DFT results

Compound & System & Method & Remark & Result \\
\hline
Dion–Jacobson layered perovskite Ta$_{3}$Ba$_{2}$CsO$_{10}$ & point defect W$_{Ta}$, Wyck. 2h, x/a = 0.5, y/b = 0.5, z/c = 0.21, allowed chemical potentials that minimize the defect's E$_{f}$ & r2SCAN with HSE06 band edges & further charges may be stable & charge-state +1 formation energy (E$_{F}$ at the VB maximum) -2.75 eV; charge-state 0 formation energy (E$_{F}$ at the VB maximum) 0.26 eV \\
InN(11-20) [P6$_{3}$mc]/AlInAs$_{2}$(001) [P-4m2] [zincblende (100)] & - & r2SCAN+rVV10 & - & minimum interfacial distance 1.87 Å \\